{"compound": "Mo2WTaP4", "space_group": "Amm2", "system": "neutral vacancy on the P sublattice (next to 3 Mo, 2 Ta and 1 W), 24-atom cell", "method": "r2SCAN", "mean density of states in a window of roughly ±0.4 eV centred on EF [states/eV per atom]": 0.508}